First-principles data

Crystal; System; Method; Remark; Core-level C 1s binding-energy shift (relative to C bonded to 3 H and C in gaseous AlEt3) [eV]
amorphous SiO2 with 4.1 OH per nm²; "C atom (bonded to 3 H and C; one of 3 alike) of intact adsorbed AlEt3, coverage 0.69 per nm²"; PBEsol ΔSCF on r²SCAN+rVV10 geometries; "not checked against measurements; one small patch, and a learned potential made the glass; the surface is metastable, as it has a lower form; at best metastable, as a reacted form is lower"; -0.76